HSE predicts that the Zn interstitial in cubic AsB (space group F-43m) has a d_min(Zn–B), q = 0 of 2.12 Å.

r2SCAN+rVV10 gives interstitial Zn in h-BN (space group P63/mmc) a d_min(Zn–B), q = -1 of 2.07 Å.